Simulation summary

Sb₂OS₂ (antimony oxysulfide) (C2/m, no. 12) by HSE06+D3 => theoretical bandgap energy 1.90 eV